Simulation summary

oxygen vacancy in amorphous indium–gallium–zinc oxide (In:Ga:Zn atomic ratio 5:1:3), model 4 (168 atoms/cell)
functional: HSE06 (relaxed in HSE06)
remark: a learned potential made the glass; not checked against measurements; the RPA puts such levels lower in energy; corrected for the glass's own relaxation
energy of the conduction band minimum relative to the (+2/0) transition level, between each charge state's most favourable site: -0.45 eV

bare (0001) surface of α-Al2O3, surface O atom (bonded to 4 Al; level with the adsorbate-free surface's top heavy atom) beside reacted SiI4 (split into I3Si (on Al and O) and I (on Al)), adsorbed at a surface density of 0.73 × 10¹⁴ per cm²
functional: r²SCAN ΔSCF on r²SCAN+rVV10 geometries
remark: its lab check passed, but had no case like this; other products may be lower
O 1s core ionization energy (relative to the vacuum level of the surface with no adsorbate, calibrated using one experimental peak): 536.36 eV
XPS chemical shift of O 1s from the substrate component: 1.02 eV
O 1s core-level shift excluding final-state screening, relative to the same line of the substrate: 0.95 eV
core-hole screening contribution to the O 1s BE shift relative to the substrate signal: 0.07 eV

two-atom system of uncharged Ca and Tl in free space, lowest state found, referenced to the free atoms
functional: scalar-relativistic LDA
remark: not checked against measurements
interaction energy at a separation of 0.7 Å: 729.4 eV
interaction energy at a separation of 0.8 Å: 439.1 eV
interaction energy at a separation of 0.9 Å: 275.5 eV

amorphous multicomponent oxide with In, Ga and Zn cations in a mole ratio of 1:2:1, In atom (bonded to 5 O; 3.95 Å from the defect) at interstitial H (charge -1; as a hydroxyl; nearest metals Ga at 2.5 Å, Ga at 2.6 Å, Zn at 2.6 Å, In at 2.8 Å and Ga at 2.8 Å)
functional: LAK on r²SCAN geometries
remark: such values missed their lab check, which had only other elements; a learned potential made the glass; it may ionize in a larger cell; metals trap two of the electrons, and in HSE06 such forms are almost never as stable as charge +1
¹¹⁵In quadrupole coupling C_Q (eQV_zz/h): -309 MHz

clean (0001) surface of ruthenium, (cyclopentadienyl)tris(dimethylamido)hafnium adsorbed on a full inhibitor layer of C6H6 (bound by C6H6 → C6H6*; 2.5 per nm²), 1.57 nm² periodic slab model
functional: r²SCAN+rVV10
remark: not checked against measurements
molecular adsorption energy, E(surface + molecule) − E(surface) − E(molecule): -0.83 eV

N_O in amorphous In-Ga-Zn-O (In:Ga:Zn = 10:1:1), mean over 3 sites with 3 In around the replaced O
functional: HSE06
remark: a learned potential made the glass; not checked against measurements, and a related check on crystals missed; the sites that gave a value needn't be typical
reaction energy Er for occupying the vacant O site from ½N2 (charge state going from 0 to -1, electron chemical potential at the CBM, negative if downhill): 1.45 eV
reaction energy Er for occupying the vacant O site from ½N2 (charge state going from +2 to -1, electron chemical potential at the CBM, negative if downhill): 1.71 eV

clean (111) surface of copper, HfI4 adsorbed on a full inhibitor layer of butanethiol (bound by BuSH → C4H9S* + ½ H2; 6.1 per nm²), 1.48 nm² slab cell, gas phase at 10 Pa
functional: transition-state theory on r²SCAN+rVV10
remark: not checked against measurements; with estimated vibrations
log10(equilibrium coverage) of the molecularly adsorbed species at 250 °C, as a fraction of sites and with reactions neglected: -11.2

amorphous In-Ga-Zn oxide (In:Ga:Zn = 2:1:1), O atom (of a hydroxyl; neighbours Zn at 2.04 Å (which has 4 O), Zn at 2.18 Å (4 O), In at 2.18 Å (6 O); H at 0.989 Å; 0.99 Å from the defect) at interstitial H (charge -1; as a hydroxyl; nearest metals In at 2.5 Å, Zn at 2.5 Å, In at 2.6 Å, In at 2.6 Å and Zn at 2.7 Å)
functional: LAK on r²SCAN geometries
remark: such values missed their lab check; a learned potential made the glass; metals trap two of the electrons, and in HSE06 such forms are almost never as stable as charge +1
¹⁷O quadrupolar coupling constant C_Q: -4.95 MHz
quadrupolar asymmetry parameter ηQ: 0.66